Simulation summary

We ran r2SCAN on r2SCAN+rVV10 geometries on a surface Hf atom (bonded to 6 O, and to Cl of the adsorbate; 1.9 Å below the adsorbate-free surface's top heavy atom) beside intact adsorbed HCl on hydroxyl-covered monoclinic HfO2(-111) with OH densities of 2.3 nm⁻² (terminal) and 2.3 nm⁻² (bridging) (surface coverage 0.76 nm⁻²) (remark: at best metastable, as a reacted form is lower) and found that its Bader effective charge of hafnium in the ground state is 2.63 e and its Bader charge on Hf in the core-hole state, including the charge of the hole is 2.76 e.